compound, theory, remark, result
the reaction CO2* → CO* + O* on Mo(110), harmonic transition-state theory on RPBE//rev-vdW-DF2, -, "log10 of the forward rate constant in s⁻¹ (200 °C) 11.8; log10 of the forward rate constant in s⁻¹ (300 °C) 12.1; log10 of the forward rate constant in s⁻¹ (400 °C) 12.3; log10 of the backward rate constant in s⁻¹ (300 °C, per site at unit coverages) -2.9; log10 of the reaction probability per collision from the gas (300 °C) -0.1"
decomposition of adsorbed Zn(C2H5)2F to adsorbed Zn(C2H5)F and adsorbed C2H5 on the Ru(0001) surface, harmonic transition-state theory on r²SCAN+rVV10//rev-vdW-DF2, the same calculation in rev-vdW-DF2 missed its lab check on barriers, "log10 of the forward rate constant in s⁻¹ (200 °C) 11.9; log10 of the forward rate constant in s⁻¹ (300 °C) 12.1; log10 of the forward rate constant in s⁻¹ (400 °C) 12.2; log10 of the backward rate constant in s⁻¹ (300 °C, per site at unit coverages) 8.5"